Simulation summary

According to r2SCAN, triclinic InAsO4·H2O in P-1, no. 2 has a 5s orbital population per In atom (occupied states) of 0.5, a band center ε_5s − E_VBM of occupied In states of -5.63 eV, a 5p orbital population per In atom (occupied states) of 0.7, a band center ε_5p − E_VBM of occupied In states of -3.83 eV, a 1s orbital population per H atom (occupied states) of 0.4 and a band center ε_1s − E_VBM of occupied H states of -6.90 eV. According to r²SCAN+rVV10, triclinic C6H8Na2O11S2 in P-1, no. 2 has a 1s orbital population per H atom (occupied states) of 0.4, a band center ε_1s − E_VBM of occupied H states of -8.03 eV, a 2p orbital population per C atom (occupied states) of 2.6, a band center ε_2p − E_VBM of occupied C states of -5.62 eV, a 2p orbital population per O atom (occupied states) of 4.8 and a band center ε_2p − E_VBM of occupied O states of -4.63 eV. At the r2SCAN level, tetragonal K2MgB4N4H20 in I41/a, no. 88 shows a 3p orbital population per K atom (occupied states) of 6.0, a band center ε_3p − E_VBM of occupied K states of -11.91 eV, a 2p orbital population per B atom (occupied states) of 2.5, a band center ε_2p − E_VBM of occupied B states of -1.90 eV, a 2p orbital population per N atom (occupied states) of 4.4 and a band center ε_2p − E_VBM of occupied N states of -3.74 eV. According to r2SCAN, Ba2AuGa7 in P4mm has a 5p orbital population per Ba atom (occupied states) of 5.9, a DOS-weighted average of E − E_F over occupied Ba 5p states of -13.49 eV, a 5d orbital population per Au atom (occupied states) of 9.6, a DOS-weighted average of E − E_F over occupied Au 5d states of -4.99 eV, a 4s orbital population per Ga atom (occupied states) of 1.2 and a DOS-weighted average of E − E_F over occupied Ga 4s states of -6.13 eV. According to r²SCAN+rVV10, orthorhombic C12H23N2P in Cmc21, no. 36 has a 2p orbital population per C atom (occupied states) of 3.0, a band center ε_2p − E_VBM of occupied C states of -4.63 eV, a 1s orbital population per H atom (occupied states) of 0.6, a band center ε_1s − E_VBM of occupied H states of -4.74 eV, a 3p orbital population per P atom (occupied states) of 2.7 and a band center ε_3p − E_VBM of occupied P states of -2.26 eV. At the r2SCAN level, orthorhombic Zr2Pd3Pt3 in Pmmm, no. 47 shows a 4d orbital population per Zr atom (occupied states) of 2.8, a DOS-weighted average of E − E_F over occupied Zr 4d states of -4.35 eV, a 4d orbital population per Pd atom (occupied states) of 9.2, a DOS-weighted average of E − E_F over occupied Pd 4d states of -4.16 eV, a 5d orbital population per Pt atom (occupied states) of 9.0 and a DOS-weighted average of E − E_F over occupied Pt 5d states of -4.40 eV. At the r2SCAN level, hexagonal GdPd2Al3 in P6/mmm, no. 191 shows a 3p orbital population per Al atom (occupied states) of 2.3 and a DOS-weighted average of E − E_F over occupied Al 3p states of -3.27 eV. At the r²SCAN+rVV10 level, tetragonal AcCuCl4 in I41/a, no. 88 shows a 3d orbital population per Cu atom (occupied states) of 9.8, a band center ε_3d − E_VBM of occupied Cu states of -0.47 eV, a 6d orbital population per Ac atom (occupied states) of 1.5, a 5f orbital population per Ac atom (occupied states) of 0.4, a band center ε_5f − E_VBM of occupied Ac states of -3.96 eV and a 3p orbital population per Cl atom (occupied states) of 5.4. At the r2SCAN level, orthorhombic HfTiN in Cmmm, no. 65 shows a 5d orbital population per Hf atom (occupied states) of 2.8, a DOS-weighted average of E − E_F over occupied Hf 5d states of -2.47 eV, a 3d orbital population per Ti atom (occupied states) of 2.7, a DOS-weighted average of E − E_F over occupied Ti 3d states of -2.01 eV, a 2p orbital population per N atom (occupied states) of 4.1 and a DOS-weighted average of E − E_F over occupied N 2p states of -5.33 eV. According to r2SCAN, monoclinic zirconium pyroarsenate (ZrAs2O7) in P21/c, no. 14 has a 2p orbital population per O atom (occupied states) of 4.9 and a band center ε_2p − E_VBM of occupied O states of -2.03 eV. At the r²SCAN+rVV10 level, orthorhombic BaZn2Sb2 in Pnma, no. 62 shows a 5p orbital population per Sb atom (occupied states) of 4.7 and a band center ε_5p − E_VBM of occupied Sb states of -2.80 eV. At the r2SCAN level, cubic Ru2AlSn in Fm-3m, no. 225 shows a 4d orbital population per Ru atom (occupied states) of 7.7, a DOS-weighted average of E − E_F over occupied Ru 4d states of -2.10 eV, a 3p orbital population per Al atom (occupied states) of 2.0, a DOS-weighted average of E − E_F over occupied Al 3p states of -4.00 eV, a 5s orbital population per Sn atom (occupied states) of 1.1 and a DOS-weighted average of E − E_F over occupied Sn 5s states of -8.78 eV. At the r2SCAN level, tetragonal SmBi2O4I in P4/mmm, no. 123 shows a 2p orbital population per O atom (occupied states) of 5.0, a band center ε_2p − E_VBM of occupied O states of -2.56 eV, a 5p orbital population per I atom (occupied states) of 5.5 and a band center ε_5p − E_VBM of occupied I states of -1.40 eV. According to r2SCAN, orthorhombic La2PdSn3 in Pmm2, no. 25 has a 5s orbital population per Sn atom (occupied states) of 1.3, a DOS-weighted average of E − E_F over occupied Sn 5s states of -7.81 eV, a 5p orbital population per Sn atom (occupied states) of 2.8 and a DOS-weighted average of E − E_F over occupied Sn 5p states of -2.66 eV. At the r²SCAN+rVV10 level, rhombohedral MgAs2Se4 in R-3m, no. 166 shows a 4s orbital population per As atom (occupied states) of 2.0, a band center ε_4s − E_VBM of occupied As states of -10.24 eV, a 4p orbital population per As atom (occupied states) of 2.7, a 4p orbital population per Se atom (occupied states) of 4.6 and a band center ε_4p − E_VBM of occupied Se states of -2.79 eV. According to r²SCAN+rVV10, monoclinic Po2Se3 in C2/m, no. 12 has a 6p orbital population per Po atom (occupied states) of 3.3, a 4p orbital population per Se atom (occupied states) of 4.4 and a DOS-weighted average of E − E_F over occupied Se 4p states of -3.21 eV.